* tetragonal Zr<sub>2</sub>Co<sub>2</sub>Zn (space group No. 127), (2 1 0) surface plane: r2SCAN WF 3.52 eV
* orthorhombic AgVO<sub>2</sub>(TeO<sub>3</sub>) (space group No. 57): r2SCAN+U E<sub>form</sub> -1.51 eV atom⁻¹
* tetragonal BaLa<sub>2</sub>Sc<sub>2</sub>O<sub>7</sub> (space group No. 136): HSE06 E (HSE06) 188 GPa, HSE06 shear modulus G 74 GPa, incompressibility 141.5 GPa
* cubic cesium calcium bromide: HSE06 calculated E<sub>gap</sub> 5.72 eV
* hexagonal Zr<sub>5</sub>Pt<sub>3</sub> (space group No. 193): r2SCAN E<sub>form</sub> -0.91 eV atom⁻¹
* hexagonal CaRh<sub>3</sub>B<sub>2</sub> (space group No. 191): r2SCAN modulus of rigidity 112 GPa, tensile modulus 284 GPa
* Ni8GeSi2 (space group Immm): r2SCAN V/N 11.0 Å³ per atom
* Re3Co (space group P63/mmc): r2SCAN bulk modulus K 354 GPa
* monoclinic NaSb (space group No. 14): diffusion Monte Carlo on cohesion (with LDA's fixed nodes) atomisation energy per atom calculated with diffusion QMC 2.26 eV atom⁻¹
* monoclinic CaMn<sub>3</sub>Al<sub>9</sub> (space group No. 12): r2SCAN bulk modulus K 83 GPa
* HgGa4P4Se (space group R3m): r2SCAN E<sub>form</sub> -0.45 eV atom⁻¹
* rhombohedral HgAl<sub>2</sub>Sb<sub>2</sub>O<sub>7</sub> (space group No. 155), (01-12) surface plane: r2SCAN surface formation energy 0.67 J m-2
* pilsenite (Bi<sub>4</sub>Te<sub>3</sub>): optB88-vdW E<sub>form</sub> -0.17 eV atom⁻¹
* tetragonal CuCdAlTe<sub>3</sub> (space group No. 122): r2SCAN modulus of rigidity 21 GPa, tensile modulus 55 GPa
* CaNiGe3 (space group I4mm): r2SCAN density 5.82 g/cm3, decomposition energy (negative if stable) 15 meV per atom, E<sub>coh</sub> per atom 4.11 eV atom⁻¹, density of states at the Fermi level 0.31 per eV per atom
* tetragonal Ga<sub>2</sub>TeS<sub>2</sub> (space group No. 109): r2SCAN+rVV10 density 4.34 g/cm3, decomposition energy (negative if stable) -18 meV per atom, E<sub>coh</sub> per atom 3.63 eV atom⁻¹
* Ag2CdSiTe3Se (space group P1): r2SCAN+rVV10 E<sub>form</sub> -0.24 eV atom⁻¹
* orthorhombic Ba<sub>4</sub>Fe<sub>4</sub>O<sub>11</sub> (space group No. 38): HSE06 calculated E<sub>gap</sub> 2.01 eV
* triclinic Ag<sub>2</sub>CdSnTe<sub>3</sub>S (space group No. 1): r2SCAN modulus of rigidity 13 GPa, tensile modulus 37 GPa
* η-manganese(II) nitride (space group No. 139): r2SCAN modulus of rigidity 93 GPa, tensile modulus 229 GPa
* triclinic C<sub>7</sub>H<sub>2</sub>N<sub>2</sub>S<sub>2</sub>F<sub>3</sub> (space group No. 2), (1 1 1) surface plane: r2SCAN+rVV10 ionization potential 5.04 eV
* Rb2SnAs2Se6 (space group P-3): r2SCAN+rVV10 E<sub>form</sub> -0.67 eV atom⁻¹
* tetragonal MgHg<sub>2</sub>Cd<sub>2</sub>Te<sub>5</sub> (space group No. 119): HSE06 calculated E<sub>gap</sub> 1.05 eV
* tetragonal Pt<sub>5</sub>SiSb (space group No. 123), (0 0 1) surface plane: r2SCAN WF 4.63 eV